Calculated properties

When Pd3Cu [I4/mmm] is calculated with DFT-r2SCAN, the lightness (L*) is 85, the CIELAB a* is 2, the CIE b* is 3 and the CIELAB chroma C* is 3.